Calculated properties

Within r²SCAN+rVV10, the band of the C-H stretch of CH2 bonded to two Mo and N (the higher in wavenumber of 2 such; one mode per cell) at the reacting site after the step NMe2* → MeN=CH2* + H* (earlier: NMe2 is adsorbed alone) on bare (110)-oriented Mo (1.1 nm² cell) (remark: the product may have lower forms) is found to have an avg. bond length (stretching bonds) of 1.100 Å and an axial component of the bond's Cartesian interatomic force constant of 28.4 eV/Å².
Within rev-vdW-DF2, the band of the Si-H stretch of SiH bonded to two C and Si (one mode per cell) beside the reacting site before the step C2H2(g) → C2H2* (at the two atoms of one dimer (bare Si and bare Si)) on otherwise H-covered 3C-SiC(001)-2×1 (1.5 nm² cell) is found to have an avg. bond length (stretching bonds) of 1.494 Å.
a freestanding (011)-oriented ZrO2 thin film 8 cation layers thick, cut from the ferroelectric orthorhombic Pca2_1 phase (polar axis c, with 3 NH3 taken up on each face per 38 Å² cell) was studied in r²SCAN on r²SCAN+rVV10 geometries (remark: not checked against measurements; includes the effect of the field from its faces' net charge; the bare film is only metastable; it may have no barrier to the lower form; only metastable), where its ΔE_ads per NH3 vs. the bare slab (exothermic if negative) equals -0.931 eV.
Within DFT-r2SCAN, an O atom (bonded to 2 In and 2 Zn; 3.74 Å from the defect) at an O vacancy holding one H (charge -1; as H on metal; the missing O was bonded to 3 In; nearest metals In at 1.7 Å, In at 2.3 Å, In at 2.5 Å, In at 3.0 Å and In at 3.0 Å) in amorphous In-Zn oxide (In:Zn = 2:1) (remark: such values missed their lab check; a learned potential made the glass; the structure isn't a minimum in HSE06; it may ionize in a larger cell; metals trap two of the electrons, and in HSE06 such forms are almost never as stable as charge +1) is found to have a ¹⁷O quadrupolar coupling constant C_Q of 3.68 MHz and a quadrupole asymmetry parameter η of 0.35.
Within r²SCAN + Landauer transport, S at the (20-21)[1-210] symmetric tilt grain boundary in hcp Ru (substituting for Ru, 4.18 solute atoms per nm²) (remark: this method missed its lab check on pure metals' clean boundaries; may not be converged) is found to have a segregation-induced change in GB specific resistance of 0.233 fΩ m², an area-normalized resistance of 0.699 fΩ m², a mean probability of electron backscattering at the interface of 51.2 % and an area-normalised Landauer conductance, G/A of 0.7327 ×10¹⁵ S/m².
Within r²SCAN+rVV10, the band of the wag of CH2 bonded to C and Mo (mixed with the rock of CH3 bonded to C; one mode per cell) at the reacting site after the step O-MoCl4* + BEt3 → O-MoEtCl3* + BEt2Cl (earlier: MoCl5 binds at O-H and loses Cl as HCl) on Q³ α-cristobalite SiO2(101) surface (4.9 SiOH nm⁻²) (1.6 nm² cell) (remark: not checked against measurements; the product may have lower forms) is found to have an IR band intensity per simulation cell (electric field along the surface normal) of 1.0 km/mol.
the reaction Al(C2H5)(Cp)* → Al(Cp)* + C2H5* on Al/Cu-terminated θ-CuAl2(101) was studied in harmonic transition-state theory on r²SCAN+rVV10//rev-vdW-DF2 (remark: the same calculation in rev-vdW-DF2 missed its lab check on barriers), where its decadic logarithm of the forward rate coefficient in s⁻¹ at 200 °C equals 6.5, its decadic logarithm of the forward rate coefficient in s⁻¹ at 300 °C equals 7.5, its decadic logarithm of the forward rate coefficient in s⁻¹ at 400 °C equals 8.2 and its 300 °C reverse rate constant per site at unit coverages, log10(k/s⁻¹) equals 5.8.
C on N's site next to Mg on B's site in BN (space group F-43m) (charge 0, C3v symmetry) was studied in HSE06 at r²SCAN's lattice, where its average distance between the defect C atom and 3 neighboring B atoms equals 1.553 Å.
Zr(CH3O)(MeCp) adsorbed on Al-terminated D023-ZrAl3(110) was studied in r²SCAN+rVV10//rev-vdW-DF2 (remark: the same calculation in rev-vdW-DF2 missed its lab check), where its formation energy taking Zr(s), CH4(g), H2O(g) and H2(g) as the reference states equals 3.91 eV.
H on O's site in alpha-Ga2O3 (space group R-3c) (charge +1) was studied in PBEsol (partly with r²SCAN force constants) + T-matrix (remark: not checked against measurements; the defect's scattering is probably a little low; a charged defect's resonance can depend on the cell's size), where its lowest phonon scattering resonance frequency (sharp or broad) from phase-shift analysis equals 3.7 THz.
Within HSE06 (relaxed in HSE06), an O vacancy holding one H in amorphous In-Ge oxide (In:Ge = 5:1) (mean over sites) (remark: a learned potential made the glass; not checked against measurements; the RPA puts such levels lower in energy; some of its traps are shallow in r2SCAN, and may ionise in a larger cell) is found to have a (+1/-1) thermodynamic transition level below the conduction band edge of -0.84 eV and a trap depth below E_C of the (+1/-1) level, after any downhill migration hop in each charge state of -1.08 eV.
Within ωB97M-V//ωB97X-D3(BJ), the gas-phase formation of Ir(CH3CH2O)F5 and HF from IrF6 and CH3CH2OH by protonolysis is found to have an Eckart transmission coefficient for the highest-energy transition state at 100 °C of 1, an Eckart transmission coefficient for the highest-energy transition state at 200 °C of 1, an Eckart transmission coefficient for the highest-energy transition state at 300 °C of 1 and an Eckart transmission coefficient for the highest-energy transition state at 400 °C of 1.
rutile-type TiO2 with 1 substitutional Y on the Ti sublattice and 1 interstitial Li per 16-formula-unit cell (lowest arrangement found, stress-free, space group P1, the ideal rutile cell's axes a ≤ b) was studied in DFT-PBEsol (remark: not checked against measurements; the rutile cell can't hold a distortion that may lower it; undoped rutile TiO2 comes out much too soft; includes local shifts around the defects), where its mean polar off-centring of titanium along the a axis equals 0.014 Å, its average polar displacement of Ti along b equals 0.022 Å, its average Ti polar off-centering along c equals 0.010 Å and its ionic contribution to the polarization based on formal charges equals 5.2 μC cm⁻².
The N-vacancy pair (N_O–V_Zn) in B4 ZnO (charge -2, Cs symmetry, local vibrational mode: the 3rd highest of 3, in a phonon gap) was studied in PBEsol at r²SCAN's lattice (remark: its lab check passed, but had no case like this), where its wave number within the harmonic approximation equals 307 cm⁻¹.
Within PBEsol on HSE06 geometries, the Ca-Ge pair (Ca_Al–Ge_Al) in alpha-Al2O3 (space group R-3c) (charge -1, spin 1/2, about C3 symmetry, nucleus: Al with 6 O at 1.85 to 2.00 Å, 3.54 Å from the atom with the most spin, mean of 3 alike) (remark: this charge is never the stable one) is found to have an e²qQ/h of ²⁷Al of -3.74 MHz and a Voronoi spin population of the atom of 0.002 electrons.
A Zn atom (bonded to 4 O; 3.38 Å from the defect) at an O vacancy holding one H (charge +1; as H on metal; the missing O was bonded to 2 Ga and 1 Zn; nearest metals Ga at 1.9 Å, Ga at 2.0 Å, Zn at 2.6 Å, Zn at 3.0 Å and Zn at 3.4 Å) in amorphous gallium-zinc oxide (1:5 Ga:Zn) was studied in HSE06 on r²SCAN geometries (remark: such values missed their lab check; a learned potential made the glass), where its C_Q(⁶⁷Zn) equals 19.8 MHz.